DFT results

With LDA, we obtain for germanium on the nitrogen site (GeN) in CuH₆N₂Br [C2/c] (sublattice concentration 1/12) (remark: doubtful: the moment doesn't fit the electron count, so bands are partly filled on this k-mesh) a net spin moment of the cell of 0.539 μB and a largest spin moment on one atom of 0.104 μB. Calculations on SnTi₂S₆ [P-31m] with LAK (remark: doubtful: it includes the strain energy of another functional's geometry) yield an energy of mixing from SnS2 and TiS2 in the P-3m1 structure of 59.47 meV/atom. Calculations on gold on the copper site (AuCu) (next to 7 La and 2 Ru) in Cu₃RuLa₄ [Pmm2] (sublattice concentration 1/12) with r2SCAN yield a density of states within about 0.4 eV of the Fermi level of 0.790 states/eV per atom. With PBEsol, we obtain for the (010) surface plane of HgCd₂S₃ [Cmc2₁] (t_film = 10.8 Å) an ionization potential of 5.78 eV. With r2SCAN, we obtain for O substituting for P in NiAs-type AlP [P63/mmc] (1 in 24) (remark: doubtful: the result may have an error that comes from the set-up or the analysis) a mean distance from the doped site to its 6 nearest neighbours of 2.484 Å. With HSE06, we obtain for the neutral cesium self-interstitial (Csᵢ) in TiCs₂Sb₂ [Ibam] (calculated in a cell of 30 atoms) a computed widest gap near the Fermi level of 0.861 eV, a computed gap between filled and empty levels of 0.861 eV, a net spin moment of the cell of 1 μB and a largest spin moment on one atom of 0.645 μB. With r2SCAN, we obtain for the (100) surface plane of Zr₇Sc [Immm] (t_film = 7.8 Å) a mean distance to the nearest neighbour of 3.003 Å, a distance between the film's outermost nuclei of 6.195 Å and a shortest distance between two atoms of 2.930 Å. Calculations on a (110)-oriented film of Mo₄W₃Nb₄ (~9 Å thick, indexed on the ordered crystal's axes, outermost W replaced by Cr) with r2SCAN yield a density of states within about 0.2 eV of the Fermi level of 0.773 states/eV per atom.